First-principles data

| compound | symmetry | system | functional | remark | result |
|---|---|---|---|---|---|
| Fe3CoSi4 | R3 | - | DFT (PBEsol) | - | unit-cell parameter a 6.221 Å; lattice parameter c 7.647 Å |
| cubic Laves phase Co2Ti | - | Cd-on-Ti substitution, sublattice concentration 1/8 | LAK | doubtful: it includes the strain energy of another functional's geometry | substitution energy 1.77 eV |
| Co2Pd2Ni3 | Imm2 | (110) surface, 10.4 Å film | SOGGA | doubtful: it includes the strain energy of another functional's geometry | specific surface energy 2.16 J/m² |
| monoclinic AsBrS | P2_1/m | - | AFQMC | - | E_coh 2.747 eV atom⁻¹ |
| monoclinic palladium tin selenide (PdSnSe3) | P2_1/m | two-dimensional structure, 1L | LDA (VWN) | doubtful: the k-mesh, or the interpolation on it, may be too coarse | near-Fermi-level density of states (DOS, window half-width ≈ 0.2 eV) 0.352 states/eV per atom |
| Ta2Co3Au2 | R-3m | (0001) surface, 6.6 Å film | r2SCAN meta-GGA | - | electron work function 4.79 eV |
| AuAgCuIn | P3m1 | neutral Cu-on-Ag antisite, 36-atom cell | BEEF-vdW | - | near-Fermi-level density of states (DOS, window half-width ≈ 0.4 eV) 0.283 states/eV per atom |
| HfSnSe2Te2 | C2/m | (010) surface, 7.7 Å film | DFT-LDA | - | CBM depth below vacuum 5.25 eV |
| monoclinic Pb4SSnTe4 | Cm | Sb-on-Te substitution (site 4 of 4), sublattice concentration 1/12 | HSE06 hybrid DFT | - | theoretical maximum bandgap in the neighbourhood of the Fermi energy 0.787 eV; theoretical gap between the highest occupied and lowest unoccupied levels 0.000 eV |
| trigonal GaHPRb (11-20) surface | P3m1 | film thickness 5.9 Å | DFT-LDA | - | CBM depth below vacuum 2.21 eV |
| monoclinic AsIn4P2Sb | Cm | Si-on-P substitution (site 3 of 4), sublattice concentration 1/8 | HSE06 hybrid DFT | - | substitution energy 1.79 eV |
| cubic TaFe2Sn intermetallic | Fm-3m | - | MS0 | not the ground state | near-Fermi-level density of states (DOS, window half-width ≈ 0.4 eV) 0.870 states/eV per atom; spin polarization near E_F -18.65 %; largest single-site spin moment (m_max) 1.296 μB |
| In4Ga2As3Sb3 | Pm | neutral Ga-on-Sb antisite (next to 4 In), 24-atom cell | HSE06 hybrid DFT | - | near-Fermi-level density of states (DOS, window half-width ≈ 0.4 eV) 0.126 states/eV per atom |
| tetragonal hafnium titanium niobium germanide (HfTiNb2Ge2) | I4mm | - | mBEEF | - | near-Fermi-level density of states (DOS, window half-width ≈ 0.2 eV) 0.502 states/eV per atom |
| tetragonal gold copper germanide (Au3Cu2Ge) | P4/mmm | Pb-on-Ge substitution, sublattice concentration 1/4 | DFT (PBEsol) | - | substitution energy 0.20 eV |
| orthorhombic F18Ge2SnSr3 | Immm | - | r2SCAN meta-GGA | - | V/N 19.5 A^3/atom |
| cubic In7Al intermetallic | Fm-3m | neutral Al vacancy, 32-atom simulation cell | DFT (PBEsol) | doubtful | near-Fermi-level density of states (DOS, window half-width ≈ 0.4 eV) 0.555 states/eV per atom |
| KCN | Pmmn | (001) surface, 15.8 Å film | DFT-LDA | - | specific surface energy 0.46 J/m² |
| orthorhombic barium palladium oxide (Ba2PdO3) | Immm | (001) slab, film thickness 6.6 Å | r2SCAN meta-GGA | - | CBM depth below vacuum 2.04 eV |
| cubic TaRhCu4 intermetallic | F-43m | Pd-on-Cu substitution, x_Pd = 6.25% | DFT (PBEsol) | - | near-Fermi-level density of states (DOS, window half-width ≈ 0.4 eV) 0.462 states/eV per atom |
| Ti2TaRu4Al | R3m | neutral Ta vacancy, 32-atom cell, from the pure elements | LAK | doubtful: it includes the strain energy of another functional's geometry | E_form 4.62 eV |
| monoclinic scandium vanadium oxide (Sc2V3O8) | C2/m | - | r2SCAN meta-GGA | - | unit-cell parameter a 10.62 Å; b 5.752 Å; lattice parameter c 4.944 Å; calculated density 4.348 g/cc; avg. NN distance r_NN 1.980 Å; conventional-cell β 110.3 deg |
| monoclinic molybdenum rhenium sulfide (MoReS4) | Cm | two-dimensional structure, thickness of 2 layers | rVV10 | - | cleavage energy 0.50 J/m² |
| triclinic Mo3S3Se2Te | P1 | neutral Mo vacancy (next to 2 S, 2 Se and 2 Te), 36-atom cell, μ_i = μ_i(pure element) | rVV10 | doubtful: it relaxed to a cell whose proportions differ from the given one's by over 8% | E_form 4.48 eV |